Calculations on a thin (10-11)-oriented layer of Pt2B (around 10 angstroms thick, outermost platinum swapped out for nickel) with hybrid DFT (HSE06) yield a work function of 5.47 eV.

Calculations on the v(I)[0] defect (next to 1 Mg and 2 V) in a sheet of MgVI4 (36-site supercell, all Δμ = 0 relative to the elemental phases) with DFT (r2SCAN) yield a formation energy of 3.41 eV.

Calculations on the (100) SrHg2In2 surface (I4/mmm) (d_slab = 9.1 Å) with DFT (r2SCAN) yield a mean distance to the nearest neighbour of 3.005 Å, a distance between the film's outermost nuclei of 7.260 Å and a shortest distance between two atoms of 2.858 Å.

With DFT (r2SCAN), we obtain for Co2NiCu3 (P3m1) a lowest optical phonon at the zone centre (negative if imaginary) of 57.30 cm⁻¹.

Calculations on the P(O) defect (site 1 of 3) in InWO4F (C2/m) (1/16 substitution) with N12-SX yield a calculated widest gap near the Fermi level of 1.875 eV, a calculated gap between filled and empty levels of 1.875 eV, a net spin moment of the cell of 1 μB and a largest spin moment on one atom of 0.355 μB.

With DFT (PBEsol), we obtain for Co4PdNi3 (C2/m) a longitudinal speed of sound in a polycrystal of 6.152 km/s, a transverse speed of sound in a polycrystal of 3.287 km/s and an elastic Debye temperature of 491.3 K.

With DFT (r2SCAN), we obtain for the (101) copper aluminium diselenide surface (P42/m) (d_slab = 8.3 Å) an electron affinity of 3.60 eV.

Calculations on the (110) surface of MgRh2Si (Fm-3m) (6.3 Å film) with r2SCAN+D3(BJ) yield a work function of 4.24 eV.

Calculations on the Pt(Ru)[0] defect in Ru2CoPtAl4 (Cmmm) (32-atom simulation cell) with HISS yield a density of states within about 0.4 eV of the Fermi level of 0.180 states/eV per atom, a spin polarisation near the Fermi level of 7.12 %, a net spin moment of the cell of 3.672 μB and a largest spin moment on one atom of 1.545 μB.

Calculations on FeCoNi10 (C2/m) with DFT (r2SCAN) (remark: doubtful: two programs disagree under PBEsol) yield a magnetic moment of 1.00 μB/atom.

With DFT (LDA), we obtain for Ca2Pd3Pt3Al4 (Cmmm) a volume of 17.0 Å³/atom.

With DFT (PBEsol), we obtain for P substituting for C in Y2CS (R-3m) (1 in 7) a substitution energy of -2.40 eV.

With DFT (r2SCAN), we obtain for Au3SnSb2 (Fmmm) a density of states within about 0.4 eV of the Fermi level of 0.395 states/eV per atom, a shear modulus (Hill average) of 22.20 GPa, a Young's modulus (Hill average) of 61.22 GPa, a Poisson's ratio (Hill average) of 0.379, a longitudinal speed of sound in a polycrystal of 3.167 km/s and a transverse speed of sound in a polycrystal of 1.398 km/s.

With hybrid DFT (HSE06), we obtain for the (001) surface of HgSn3SbAs (P21/m) (8.9 Å film) a density of states within about 0.2 eV of the Fermi level of 0.416 states/eV per atom.

With HSE03, we obtain for the (100) surface of Sr2CuFeO3S (P4/nmm) (7.7 Å film) (remark: doubtful: a reported test of magnetic order or of stability may not show what is said of it) a magnetic moment of 0.62 μB/atom.

With PET-OMat-S (machine-learned potential), we obtain for the (110) TiAuZn2 surface (F-43m) (d_slab = 6.6 Å) a surface energy of 1.16 J/m2.